First-principles data

LDA run on ordered In0.5Ga0.5As (space group #156) finished: E_f = -0.2 eV atom⁻¹
PBEsol run on VZrC2 (space group #166) (remark: doubtful: it includes the strain energy of another functional's geometry) finished: E_f = -0.6 eV atom⁻¹
PBE run on Al2Ga4P3N3 (space group #6) (remark: doubtful: it includes the strain energy of another functional's geometry) finished: E_f = -0.5 eV atom⁻¹
PBEsol run on In2Ag2Au3Si3 (space group #6) finished: E_f = 0.1 eV atom⁻¹
rev-vdW-DF2 run on NiIBr (space group R3m) finished: E_f = -0.5 eV atom⁻¹
PBE run on PbGeSi14 (space group #111) finished: E_f = 0.1 eV atom⁻¹
MACE-MPA-0+D3(BJ) (machine-learned potential) run on Sc3Y2N5 (space group #12) finished: E_f = -2.0 eV atom⁻¹
PBE run on AuRbTe2 (space group #194) (remark: doubtful: it includes the strain energy of another functional's geometry) finished: E_f = -0.2 eV atom⁻¹
LDA run on MoTiSe4 (space group #187) (remark: doubtful: it includes the strain energy of another functional's geometry) finished: E_f = -0.9 eV atom⁻¹
LDA run on TiSi3C4 (space group P3m1) finished: E_f = -0.2 eV atom⁻¹
SevenNet-l3i5+D3(BJ) (machine-learned potential) run on Sn2ZrBaO7 (space group #74) finished: E_f = -2.4 eV atom⁻¹
PBEsol run on ordered Sn0.5Si0.5O2 (space group #173) (remark: doubtful) finished: E_f = -2.1 eV atom⁻¹
PBE+D3(BJ) run on Hg2MgZnS4 (space group P3m1), P3m1 order with 10% unlike pairs (remark: doubtful: it includes the strain energy of another functional's geometry) finished: E_f = -0.7 eV atom⁻¹
LAK run on PbCdTe2 (space group #160) finished: E_f = -0.5 eV atom⁻¹
PBE run on Cd2SbCl (space group #156) finished: E_f = -0.3 eV atom⁻¹
PBE+D3(BJ) run on Pt2VSe6 (space group #12) finished: E_f = -0.4 eV atom⁻¹
PBEsol run on indium(III) fluoride (InF3) (space group #167), started as R32 finished: E_f = -2.5 eV atom⁻¹ [experiment: formation enthalpy -1189 kJ/mol]
LDA run on lithium indium sulfide (LiInS2) (space group #156) finished: E_f = -1.0 eV atom⁻¹
PBEsol run on In2Sc2YN5 (space group #160) (remark: doubtful: it includes the strain energy of another functional's geometry) finished: E_f = -1.1 eV atom⁻¹
PBE run on NbRu2Al (space group P4/mmm) (remark: doubtful: it includes the strain energy of another functional's geometry) finished: E_f = -0.6 eV atom⁻¹
r²SCAN run on lead metastannate (PbSnO3) (space group #99) (remark: doubtful: it includes the strain energy of another functional's geometry) finished: E_f = -1.7 eV atom⁻¹
PBEsol run on HfTa2TiSi4 (space group R3m) finished: E_f = -0.3 eV atom⁻¹
PET-OMAD-S (machine-learned potential) run on TiRb4Se4 (space group #215) finished: E_f = -1.2 eV atom⁻¹
SCAN run on VTiGe4 (space group #22) (remark: doubtful: it includes the strain energy of another functional's geometry) finished: E_f = -0.3 eV atom⁻¹